First-principles data

The (110) surface of MgSnP2 (I-42d) (6.3 Å film) was studied in SevenNet-0+D3(BJ) (machine-learned potential), where its surface energy equals 0.83 J/m².
Within PBE+D3(BJ), AlBNAs (P-6m2) is found to have a volume of 15.2 Å³ per atom.
Within GGA-PBE, a Ge_Ga center in GaScN2 (R-3m) (1 in 7) is found to have a lattice constant a of 3.126 Å, a lattice constant c of 15.07 Å, a mean distance from the doped site to its 6 nearest neighbours of 2.110 Å and a change in volume per atom of -0.249 %.
the orthorhombic TiCaO3(001) surface (Pnma) (5.3 Å film) was studied in GGA-PBEsol, where its ionization potential equals 6.07 eV.